Calculated properties

[r²SCAN+rVV10] monoclinic AgBS2 (C2/c, monoclinic) (remark: doubtful: it relaxed to a cell whose proportions differ from the given one's by over 8%): theoretical band gap = 1.69 eV
[PBEsol] Ag2Al2SSe3 (C2), +3.6% uniaxial strain along [100], other dimensions held: energy relative to the unstrained cell = 7.935 meV/atom, uniaxial stress, positive in tension = 3.037 GPa